| Compound | Symmetry | System | Theory | Result |
|---|---|---|---|---|
| Ta7Cr | I4/mmm | on the lattice of V7Cr | r2SCAN+rVV10 | computed band gap 0.0 eV |
| MoTiCN | R3m | - | LDA | mean density of states in a window of roughly ±0.2 eV centred on E_F 0.386 states/eV per atom; Fermi velocity averaged over the Fermi surface 5.372 10⁵ m/s |